Compound  Symmetry  Case  Functional  Remark  Result
amorphous SiO2 with 4.1 × 10¹⁴ OH groups/cm²  -  reaction O-H* + GaMe3 → O-GaMe2* + CH4 (first ligand exchange), 1.45 nm² cell  HSE06-D3(BJ)//r²SCAN+rVV10 with a CCSD(T) cluster correction  not checked against measurements; one patch of a glass that a learned potential made  energy change on reactant adsorption (adsorbed minus separated) -0.79 eV; ΔE_rxn (separated reactants → separated products) -1.70 eV; energy of the adsorbed products relative to the separated reactants, prior to desorption -1.79 eV; energy change on desorption of the product molecule (adsorbed → gas) 0.09 eV
amorphous phase of HfSiO4  -  reaction Si-O + H2 → Si-H + H-O of one molecule with one Si-O bond, at one 1.62 Å bond picked for a low transition state, with the attacked Si bonded to 4 O, and the leaving O to 1 Si and 2 Hf at angles of 98° and 155° to the bond, in the product  r²SCAN+rVV10  a learned potential made the glass; other bonds change too; the attacked bond doesn't fully break  Bader charge on Si at the site of attack 3.18 e; Bader effective charge of the departing O atom -1.46 e; Bader effective charge of the attacking H atom from the molecule -0.68 e; net atomic charge of the transferred H from Bader analysis 0.67 e
amorphous phase of In-Ga-Zn-O with 1:3:6 cation stoichiometry  -  O atom (bonded to 2 In and 2 Zn at 1.93 to 2.26 Å), defect-free, quenched sample 3  HSE06 on r²SCAN geometries  such values missed their lab check; a learned potential made the glass  ¹⁷O NMR quadrupolar coupling parameter C_Q -2.94 MHz
O vacancy near the amorphous HfO2/amorphous In3GaZn2O8 interface  -  3.4 Å into the amorphous HfO2 from interface 1, at a site bonded to 3 Hf  HSE  one site in one model; one charge is only metastable; the defect moves or rebonds away from this site; not converged with the cell's size; a lower structure may be missing; this method missed its lab check; includes rebonding  E − EV of amorphous In3GaZn2O8 for the vertical +1 → +2 transition 1.53 eV; 1D configuration coordinate offset ΔQ, charge states +2/+1 21.8 amu^½ Å
gaseous SiCl2(NEtMe)  -  name: dichloro(ethylmethylamido)silicon  PBE0-D3(BJ)//ωB97X-D3(BJ)  not checked against measurements  vertical ionization energy 7.70 eV; adiabatic ionisation energy 6.66 eV; electron affinity at the fixed neutral geometry 1.04 eV; adiabatic electron affinity Eea 2.15 eV; VDE of the anion 3.12 eV
diamond cubic elemental silicon  -  substitutional tantalum atom (TaSi), charge -1, spin 1, about Td symmetry  PBEsol on HSE06 geometries  -  sum of Si atomic spin populations 1.08 electrons; sum of Ta atomic spin populations 0.92 electrons
low-density a-InGaZnO4 (ρ = 5.24 g/cm³)  -  O atom (of a hydroxyl; neighbours Zn at 1.98 Å (which has 4 O), In at 2.15 Å (5 O), In at 2.31 Å (4 O); H at 0.967 Å; 0.97 Å from the defect) at interstitial H (charge -1; as a hydroxyl; nearest metals Zn at 2.5 Å, In at 2.7 Å, In at 2.7 Å, Zn at 3.1 Å and In at 3.3 Å)  r²SCAN  not checked against measurements; a learned potential made the glass; it may ionize in a larger cell; metals trap two of the electrons, and in HSE06 such forms are almost never as stable as charge +1; includes a lasting rearrangement of the glass; without the cell's charged background, about 0.2 eV higher per unit of positive charge; with the core hole its sign may differ  initial-state O 1s core-level shift (CLS) from the mean O binding energy in the defect-free film 0.60 eV; initial-state ΔBE(O 1s) vs. the same atom without the defect 0.79 eV
Mg2Pb  Pnma  r2SCAN structure, axes b < a < c  PBEsol + Boltzmann transport with a constant relaxation time  the same calculation in r2SCAN missed its lab check on Hall coefficients for a constant mean free path; a component's sign depends on the scattering that is assumed  low-field Hall coefficient R0 for H ∥ a at T = 295 K -4.22 ×10⁻¹⁰ m³/C; normal Hall coefficient at 295 K (low field along b, negative for n-type conduction) -14.0 ×10⁻¹⁰ m³/C; low-field ordinary RH (295 K, H ∥ c) -6.09 ×10⁻¹⁰ m³/C; direction-averaged ordinary low-field Hall coefficient RH at 295 K (negative for electrons) -8.12 ×10⁻¹⁰ m³/C
a single Cu adatom on Ti(0001) under 1.5% of biaxial compression  -  -  r²SCAN+rVV10  this method missed its lab check on metal adatoms  Ead, free-atom reference (negative for exothermic adsorption) -3.643 eV
polar orthorhombic (Pca21) ZrO2 with Ba on 3.12% of the cation sites and compensating vacancies on 1.56% of the O sites  -  (111) film at +3% biaxial strain, one quasi-random Zr31BaO63 cell, uniform polarization reversal with the polar and spacer layers swapping roles  r²SCAN  the same calculation in r2SCAN+rVV10 missed its lab check; real films switch at far lower fields  homogeneous-switching coercive field from the path's steepest slope, forward 4.2 MV/cm; Ec,int from the path's maximum slope, backward direction 3.7 MV/cm
bare Pt(111) slab  -  O atom (in CO; bonded to C) of the adsorbed product of the step Ru(dmbd)(CO)3 → Ru(dmbd)(CO)2* + CO* (dmbd = 2,3-dimethylbutadiene), coverage 0.94 per nm²  r²SCAN ΔSCF on r²SCAN+rVV10 geometries  its lab check passed, but had no case like this; the program warned about the relaxation's electronic state; the product may have lower forms  O 1s core-electron binding energy (CEBE) from EF on a scale anchored to one measured line 530.39 eV
the reaction cyclo[C(CHCH)CHCHCHCH]* + O* → cyclo[C(CHCH)CCHCHCH]* + OH* on Rh(211)  -  -  harmonic transition-state theory on r²SCAN+rVV10//rev-vdW-DF2  the same calculation in rev-vdW-DF2 missed its lab check on barriers; the slab's lower magnetic state isn't used  log10 of the forward rate constant in site⁻¹ s⁻¹ at 200 °C and unit coverages 4.3; log10 of the forward rate constant in site⁻¹ s⁻¹ at 300 °C and unit coverages 5.8; log10 of the forward rate constant in site⁻¹ s⁻¹ at 400 °C and unit coverages 6.9; log10 of the site-normalized backward rate constant in s⁻¹ at unit coverages, 300 °C 1.8
gaseous ZrCp(NMe2)3  -  name: (cyclopentadienyl)tris(dimethylamido)zirconium  ωB97X-D3(BJ)  -  narrowest N–Zr–N angle 104 degrees; maximum bond angle θ(N-Zr-N) 105 degrees
the gas-phase dissociative ionization e⁻ + SiF2(OMe) → SiF2 + OCH3⁺ (rearranged) + 2 e⁻  -  -  PBE0-D3(BJ)//ωB97X-D3(BJ)  not checked against measurements  thermochemical onset at 0 K 10.20 eV
TiO2 (rutile phase, 8-f.u. supercell, 1 Ti replaced with Si)  -  (110) film clamped to the lattice of SnO2, space group P1  r²SCAN+rVV10  not checked against measurements; for one orientation of the dopants  average Ti bond length 1.911 Å; minimum bond length around Ti 1.744 Å; effective coordination number of Ti 4.5; largest deviation of Ti from its ideal lattice site 0.43 Å; average Si bond length 1.659 Å; minimum bond length around Si 1.627 Å
amorphous Si3N4 with 4.3 NH2 and 4.3 NH per nm²  -  reaction [C4H10O3Si]H* + HfCp(NMe2)3 → [C4H10O3Si]Hf(C5H5)(NMe2)2* + HNMe2 (HfCp(NMe2)3 = (cyclopentadienyl)tris(dimethylamido)hafnium) at a full inhibitor layer of butyltrihydroxysilane (bound by Si(nBu)(OH)3 + NH2* → SiC4H11O3* + NH3; 3.4 per nm²), less one molecule per cell,, 1.16 nm² cell, gas at 10 Pa  transition-state theory on rev-vdW-DF2//r²SCAN+rVV10  not checked against measurements; its edge-sharing tetrahedra may be unusually reactive; one patch of a glass that a learned potential made; the reference layer relaxed to a lower form; the slab has a lower form; with estimated vibrations  Arrhenius activation energy Ea with the adsorbed state as initial state, T = 250 °C 0.09 eV; log10 of the forward rate constant from the adsorbed state (s⁻¹) at 250 °C 10.4; lg(k_rev/s⁻¹), T = 250 °C 9.0; decadic logarithm of the reaction probability per incident molecule at 250 °C 0.0
interstitial O2 molecule in amorphous In-Ga-Zn oxide (In:Ga:Zn = 2:1:1)  -  charge -1, as a superoxide ion, with O bonded to In at 2.30 Å, In at 2.45 Å, and O bonded to no metal  r²SCAN  a learned potential made the glass  r(O–O) 1.324 Å; highest harmonic frequency from a partial Hessian of the defect atoms only 1158 1/cm; Bader charge averaged over those O atoms -0.38 e
surface-hydroxylated (0001) α-Al2O3 (areal density of bridging OH = 15.3 nm⁻²)  -  adsorbed product of the step O-AlMe2* + O3 → O-AlMe(CH2-OOOH)* (earlier: AlMe3 monomer binds at O-H and loses Me as CH4), coverage 0.73 per nm²  r²SCAN on r²SCAN+rVV10 geometries  the product may have lower forms  adsorbate-induced vacuum level shift relative to the adsorbate-free surface 0.93 eV
SiOCN (amorphous, 11 at% H, model formula Si40O40N18C10H14)  -  reaction Si-C + H2O → Si-OH + H-C of one molecule with one Si-C bond, at one 1.88 Å bond picked as typical, with the attacked Si bonded to 2 O, 1 N and 1 C, and the leaving C to 4 Si at angles of 105°, 111° and 122° to the bond  transition-state theory on r²SCAN+rVV10  not checked against measurements; the glass is a bond-switching model; no tunnelling or back reaction  decadic logarithm of the kinetic prefactor in s⁻¹ with the zero-point vibrational term at 900 °C 12.4
orthorhombic AlCu3  Pmmn, no. 59  substitutional Cu on the Al sublattice paired with a single Al vacancy, with the a axis shorter than b  r²SCAN + transition-state theory with r²SCAN vibrations  this method missed its lab check on diffusion in compounds; its lowest form is Cu vacancy plus 2 × Cu on Al's site; a lower path may exist  base-10 logarithm of the c-axis defect diffusivity in cm²/s at 300 °C -11.9
amorphous phase of In-Ga-Zn-O with 1:1:2 cation stoichiometry  -  O atom (bonded to 4 Zn; 3.44 Å from the defect) at interstitial H (charge -1; as H on metal; nearest metals Zn at 1.6 Å, Zn at 1.9 Å, Zn at 2.6 Å, Ga at 2.8 Å and Zn at 3.2 Å)  r²SCAN  such values missed their lab check; a learned potential made the glass; usually not the lowest form at this charge  ¹⁷O NMR quadrupolar coupling parameter C_Q -2.32 MHz; asymmetry parameter η of the electric field gradient tensor 0.27
amorphous phase of In-Ga-Zn-O with 3:1:1 cation stoichiometry  -  O atom (bonded to 1 In and 2 Zn at 1.90 to 2.11 Å), defect-free, quenched sample 3  r²SCAN  such values missed their lab check; a learned potential made the glass  ¹⁷O NMR quadrupolar coupling parameter C_Q 3.20 MHz; asymmetry parameter η of the electric field gradient tensor 0.23
Σ9 (110) twist grain boundary in bcc Mo  -  -  r²SCAN  this method missed its lab check  specific grain boundary energy 1.217 J/m²; area-normalised excess volume 0.14 Å
clean InN(10-10) surface  -  reaction NH3(g) → NH2* + H* (dissociative adsorption; NH2 goes to the In atom and H to the N atom) at two bonded surface atoms (bare In and bare N), 1.61 nm² cell  r²SCAN+rVV10  not checked against measurements  energy of adsorption before reaction, with negative values for bound states -1.47 eV; product energy referenced to the separated reactants -2.31 eV
Pca2₁ Hf0.5Zr0.5O2 with 6.25% La on cation sites, compensated by vacancies on 1.56% of O sites  -  (111) film at -1% biaxial strain, one quasi-random Hf15Zr15La2O63 cell, lowest unconstrained path found for polarization reversal in 32 formula units  HSE06 on r²SCAN+rVV10 geometries  not checked against measurements  ferroelectric switching energy barrier 48.5 meV per formula unit
SiMe3Cl adsorbed on bare cubic TaN(100), distorted  -  coverage 0.65 per nm², intact  r²SCAN+rVV10  the thin slab distorts; the surface is metastable, as it has a lower form; at best metastable, as a reacted form is lower in r2SCAN+rVV10  shortest Cl_ads–Ta_surf bond distance 2.73 Å; largest adsorption-induced change in Si-Cl bond length 0.050 Å
gaseous MnH(CO)3  -  name: tricarbonylhydridomanganese  binary-encounter-Bethe (BEB) theory on Hartree-Fock orbitals with an ωB97M-V threshold  not checked against measurements; Hartree-Fock's electronic state may differ from DFT's; a ground state's spin is unsure  total electron impact ionisation cross-section at 8 eV 0.0559 Å²; total electron impact ionisation cross-section at 10 eV 0.271 Å²; total electron impact ionisation cross-section at 12 eV 0.620 Å²; total electron impact ionisation cross-section at 15 eV 1.26 Å²; total electron impact ionisation cross-section at 20 eV 2.76 Å²; total electron impact ionisation cross-section at 30 eV 6.19 Å²
the gas-phase ligand exchange ScBr3 + AlH(CH3)2 → ScHBr2 + Al(CH3)2Br  -  -  collision-limit rate theory on CCSD(T)//ωB97X-D3(BJ)  not checked against measurements; no saddle was found, and the real rate may be far lower; the pair may be trapped as a complex  upper bound on log10 k_HPL at 100 °C (k in cm³/molecule/s) -16.5; upper bound on log10 k_HPL at 200 °C (k in cm³/molecule/s) -14.8; upper bound on log10 k_HPL at 300 °C (k in cm³/molecule/s) -13.6; upper bound on log10 k_HPL at 400 °C (k in cm³/molecule/s) -12.8
gas-phase abstraction Ir(MeCp)(chd) + Cl → Ir(cyclo[C(CH2)CHCHCHCH])(chd) + HCl  -  chd: 1,3-cyclohexadiene  r²SCAN-D4 on a saddle from the learned potential OrbMol-v2  not checked against measurements; DFT didn't confirm this saddle  electronic energy of the doublet transition state relative to the separated reactants -77.5 kJ mol⁻¹
complexation equilibrium [Mn(H2O)6]²⁺ + C2H3O2⁻ ⇌ [Mn(C2H3O2)(H2O)4]⁺ + 2 H2O in water  -  ligand, in any protonation state: acetate  PBE0-D3(BJ)/SMD//B3LYP-D4 with no outer waters  the same calculation in ωB97M-V/SMD missed its lab check; the method's mean absolute error on like measurements is 8.8 log units  log K for binding at 25 °C 6.7
fcc iridium  Fm-3m, no. 225  substitutional hafnium atom (HfIr)  GGA-PBEsol  this method missed its lab check  principal value of the isotropic elastic dipole tensor, P (positive = expansive) 10.7 eV
amorphous Ga2O3  -  O atom (bonded to 3 Ga at 1.86 to 1.92 Å), defect-free, quenched sample 1  HSE06 on r²SCAN geometries  such values missed their lab check; a learned potential made the glass  ¹⁷O NMR quadrupolar coupling parameter C_Q 4.94 MHz